Simulation summary

LDA (VWN) run on zinc monoxide (ZnO) [P63/mmc, #194] (remark: doubtful: it includes the strain energy of another functional's geometry) finished: energy difference ΔE with respect to the wurtzite phase = 295.9 meV per atom
GGA-PBE run on cubic indium mononitride finished: energy difference ΔE with respect to the wurtzite phase = 9.80 meV per atom
GGA-PBE run on gallium mononitride (GaN) [P63/mmc, #194] finished: energy difference ΔE with respect to the wurtzite phase = 607.9 meV per atom
LDA run on rock-salt cadmium monosulfide finished: energy difference ΔE with respect to the wurtzite phase = 73.18 meV per atom
LDA run on AlN [P63/mmc] finished: energy difference ΔE with respect to the wurtzite phase = 266.1 meV per atom
GGA-PBEsol run on 4H-ZnS [P63mc], started as P63mc (form 2) (remark: doubtful: it includes the strain energy of another functional's geometry) finished: energy difference ΔE with respect to the wurtzite phase = -1.29 meV per atom
LDA run on boron monophosphide (BP) [Fmm2, #42] (remark: doubtful: it includes the strain energy of another functional's geometry) finished: energy difference ΔE with respect to the wurtzite phase = 478.3 meV per atom